## single-silanol-terminated (101) surface of α-cristobalite SiO2 with a hydroxyl density of 4.9 nm⁻², etch step (*O)3Si(CF3) + HCl(g) → (*O)3SiCl + CHF3(g) (HCl replacing CF3), simulation box with 1.63 nm² in-plane area
transition-state theory on HSE06-D3(BJ)//r2SCAN+rVV10 with a ωB97M-V cluster correction results
remark: r2SCAN+rVV10 missed its lab check on barriers
log10 of the rate of crossing the barrier in s⁻¹ (from the gas at 1 Torr, per free site, 25 °C): -40.2
log10 of the rate of crossing the barrier in s⁻¹ (from the gas at 1 Torr, per free site, 250 °C): -21.6
log10 of the rate of crossing the barrier in s⁻¹ (from the gas at 1 Torr, per free site, 600 °C): -11.7
log10 of the rate constant of crossing the barrier in s⁻¹ (from the adsorbed state, 25 °C): -34.8
log10 of the rate constant of crossing the barrier in s⁻¹ (from the adsorbed state, 250 °C): -14.5
log10 of the rate constant of crossing the barrier in s⁻¹ (from the adsorbed state, 600 °C): -3.8

## a-InGaZnO4 model prepared by cooling at 270 K/ps, Ga atom (bonded to 4 O; 3.33 Å from the defect) at an O vacancy holding one H (charge -1; as H on metal; the missing O was bonded to 2 In, 1 Ga and 1 Zn; nearest metals Zn at 1.8 Å, In at 1.8 Å, Ga at 1.9 Å, In at 2.7 Å and Ga at 3.3 Å)
LAK on r2SCAN geometries results
remark: such values missed their lab check; a learned potential made the glass; it may ionize in a larger cell; metals trap two of the electrons, and in HSE06 such forms are almost never as stable as charge +1; includes a lasting rearrangement of the glass
quadrupole coupling C_Q of ⁷¹Ga: 17.2 MHz